Calculated properties

compound	system	theory	Mo-C bond length to the leaving ligand in the reactant [Å]	total Mayer-Wiberg bond order to the leaving ligand	k_rel (relaxed force constant) of the bond undergoing dissociation [N/m]	Σq_Bader over the atoms of the leaving ligand, reactant state [e]	non-ZPE-corrected dissociation energy to fragments in their unrelaxed geometries [kJ mol⁻¹]
the gas-phase reaction Mo(C2Me2)(CO)5 → Mo(C2Me2)(CO)4 + CO	C2Me2: 2-butyne	PBE0-D3(BJ)	2.042	0.81	203	-0.25	180
gas-phase reaction Mo(O)Et4 → Mo(O)Et3 + Et	-	PBE0-D3(BJ)	2.193	0.73	180	-0.32	254
gas-phase reaction Mo(CO)5(py) → Mo(CO)4(py) + CO	py: pyridine	PBE0-D3(BJ)	2.040	0.83	204	-0.27	190
gas-phase reaction MoCpMe(CO)3 → MoCp(CO)3 + Me	-	PBE0-D3(BJ)	2.298	0.63	142	-0.26	243